Computed values

formula & symmetry & case & functional & remark & electron affinity [eV] \\
\hline
TiHf2Se6 & C2/m, no. 12 & nanosheet, 2 ML & r²SCAN+D3(BJ) & - & 5.36 \\
3R-tungsten disulfide & - & nanosheet, 2 ML & PBE & doubtful & 3.66 \\
Al4PAs2Sb & P3m1, no. 156 & (11-20) surface plane, slab thickness = 10.2 Å & PBE0@PBE & - & 3.33 \\
ordered AlP0.5As0.5 & R3m, no. 160 & (11-20) surface plane, slab thickness = 3.9 Å & r²SCAN+D4 & - & 3.69 \\
PdRb2C2 & P-3m1, no. 164 & (11-20) surface plane, slab thickness = 5.3 Å & PBE & - & 0.65 \\
ferroelectric LiTaO3 & R3c & (11-20) surface, 10.4 Å film & LDA & - & 3.67 \\
Mo3TeSe5 & - & nanosheet & PBE & doubtful & 3.98 \\
PtK2S2 & Immm, no. 71 & (010) surface plane, slab thickness = 13.7 Å & LAK & - & 3.24 \\
brucite-type H2CdO2 & - & nanosheet, 4 ML & PBEsol+D3(BJ) & - & 2.45 \\
AlGaInAs3 & - & (100)-oriented film, approximately 8 Å in thickness, {100}-oriented in the parent tetragonal frame, phosphorus in place of the outermost arsenic & r²SCAN+D3(BJ) & - & 4.10 \\
GaAlS3 & Cc & (010) surface, 6.4 Å film & HSE06@PBE & - & 3.41 \\
Ga2NAs & P3m1, no. 156 & (11-20) surface plane, slab thickness = 3.6 Å & PBEsol & - & 3.29 \\